Calculated properties

Formula & Space group & Case & experiment & Theory & Remark & Highest Γ-point phonon frequency [cm^-1] \\
\hline
As$_{2}$SnSe$_{5}$ & P1 & in the Sb$_{2}$SnSe$_{5}$ lattice & - & rVV10 & without LO-TO splitting & 248 \\
Mg2Cd2SeS3 & P1 & - & - & r2SCAN meta-GGA & without LO-TO splitting & 356 \\
InGa$_{5}$AlAs$_{7}$ & R3m & - & - & PET-OMat-S (machine-learned potential) & without LO-TO splitting & 354 \\
TaRuCo & P6$_{3}$/mmc & at 9 GPa & - & SG4 & without LO-TO splitting & 290 \\
Cu$_{2}$ZnSiS$_{2}$Se$_{2}$ & Fmm2 & (001) biaxial strain, ε = -1% & - & r2SCAN meta-GGA & without LO-TO splitting & 465 \\
rutile SnO2 & P42/mnm & +2% biaxial strain in the (100) plane & unstrained SnO2 (rutile, P42/mnm): highest zone-centre phonon = 777 cm⁻¹ (single crystal, B2g mode) & PET-OMAD-S+D3(BJ) (machine-learned potential) & without LO-TO splitting & 727 \\
CdIn$_{2}$GeSbAs$_{3}$ & Cm & uniaxial strain ∥ [010]: -0.75% & - & r2SCAN meta-GGA & without LO-TO splitting & 250 \\
CaPd2SiAs & I4mm & - & - & DFT (PBEsol) & without LO-TO splitting & 367 \\
Ba$_{2}$InBiO$_{6}$ & Fm-3m & - & - & MACE-MPA-0+D3(BJ) (machine-learned potential) & without LO-TO splitting & 689 \\
Ru$_{2}$Si & Fm-3m & - & - & DFT (PBEsol) & without LO-TO splitting & 406 \\
ordered InP$_{0.5}$As$_{0.5}$ & P-4m2 & - & - & DFT (PBEsol) & without LO-TO splitting & 310 \\
MgHfIrAl & F-43m & - & - & PBEsol+D3(BJ)-ATM & without LO-TO splitting & 350 \\
WRh & Pmma & ε$_{biax}$ = +2.4% in the (010) plane, all other strains zero & - & r2SCAN meta-GGA & without LO-TO splitting & 188 \\
NaAlO$_{2}$ (sodium aluminate) & I-42d & - & - & HISS & without LO-TO splitting & 831 \\
RbCrF$_{6}$ & R-3 & - & - & HSE06 hybrid DFT & doubtful; without LO-TO splitting & 681 \\
Ca$_{4}$Mn$_{4}$Sn$_{3}$Ge & I4mm & in the Sr$_{4}$Mn$_{4}$Sn$_{3}$Ge lattice & - & r2SCAN meta-GGA & without LO-TO splitting & 185 \\